Computed values

Formula & Space group & System & Functional & Result & experiment \\
\hline
Bi$_4$S$_3$Te$_3$ & R3m & biaxial ε$_∥$ = +0.5%, (0001) plane & PBE+D3(BJ) & energy difference ΔE with respect to the unstrained lattice 0.354 meV atom⁻¹; average in-plane stress (tensile positive) 0.393 GPa & - \\
TiMoN$_2$ & P-6m2 & biaxial ε$_∥$ = -0.5%, (0001) plane & r2SCAN & volume per atom 9.8 Å³/atom & - \\
Ti$_2$Ag & I4/mmm & keeping the Zr$_2$Ag lattice & LDA & average v$_F$ 3.032 10⁵ m/s & - \\
TaNbAsP & Imm2 & biaxial ε$_∥$ = -3.6%, (010) plane & PBEsol & DOS within ~0.2 eV of E$_F$ 0.153 states/eV per atom; average v$_F$ 3.814 10⁵ m/s; energy difference ΔE with respect to the unstrained lattice 39.15 meV atom⁻¹; average in-plane stress (tensile positive) -10.80 GPa & - \\
beta-gallium oxide & C2/m & +3% strain along [010], no Poisson relaxation & PBE & calculated direct band gap 1.928 eV & unstrained Ga2O3 (β, monoclinic, C2/m): smallest direct gap 4.76 eV \\
WReS6 & P4/m & - & PBE & calculated energy gap 0.00 eV & - \\
BiSbSe$_3$ & R3m & biaxial ε$_∥$ = -0.5%, (0001) plane & PBE+D3(BJ) & volume per atom 27.1 Å³/atom & - \\
TaNb & P4/nmm & biaxial ε$_∥$ = -2%, (001) plane & PBE & DOS within ~0.2 eV of E$_F$ 1.435 states/eV per atom; energy difference ΔE with respect to the unstrained lattice 10.28 meV atom⁻¹; average in-plane stress (tensile positive) -4.846 GPa & - \\